Simulation summary

gallium arsenide, gallium–gallium defect pair (Ga_As–Ga_As), charge 0, spin 1, about Cs symmetry, nucleus: As with 4 Ga at 2.45 to 2.47 Å, 3.91 Å from the atom with the most spin
functional: r2SCAN on HSE06 geometries
remark: the ground state is unsure
eQV_zz/h at the ⁷⁵As nucleus: 17.7 MHz
Voronoi atomic spin population ρ: 0.114 electrons